Tl₂PbGeCl₆ [C2/m, monoclinic]
functional: r²SCAN
r2SCAN band gap without spin-orbit coupling: 2.21 eV